Task: estimate the DFT-PBEsol result for the tetragonal Nb4N5(310) surface [I4/m, tetragonal].
Answer: electron work function 3.48 eV

Task: estimate the DFT-r2SCAN result for the (211) surface of TaCr2 [Fd-3m] (no spin).
Answer: electron work function 4.23 eV

Task: estimate the DFT-r2SCAN result for the orthorhombic Hf3Pt3CuInSn2(110) surface [Imm2, orthorhombic].
Answer: electron work function 4.05 eV

Task: estimate the r2SCAN+rVV10 result for the tetragonal AcCuSb2(101) surface [I4/mmm, tetragonal].
Answer: electron work function 4.25 eV

Q: What does r2SCAN+rVV10 give for the (112) surface of Pt2NiAl [I4/mmm]?
A: The electron work function is 5.00 eV.

Task: estimate the DFT (LDA) result for the (01-12) surface of Sc2ZrWRu4 [R-3m].
Answer: electron work function 3.61 eV

Task: estimate the DFT-r2SCAN result for the rhombohedral Zr2WRe3(10-11) surface [R-3m, rhombohedral].
Answer: electron work function 3.10 eV

Task: estimate the DFT-r2SCAN result for the (012) surface of PtGa [Pnma].
Answer: electron work function 4.49 eV

Task: estimate the DFT-r2SCAN result for the cubic ZrGe(100) surface [Fm-3m, cubic].
Answer: electron work function 4.39 eV

Q: What does DFT-r2SCAN give for the tetragonal FeCoBe2(100) surface [I4/mmm, tetragonal]?
A: The electron work function is 4.55 eV.

Task: estimate the DFT-r2SCAN result for the D022 VPt3(114) surface [I4/mmm, tetragonal].
Answer: electron work function 4.98 eV

Q: What does DFT-r2SCAN give for the rhombohedral InAlO2(0001) surface [R-3m, rhombohedral]?
A: The electron work function is 3.88 eV.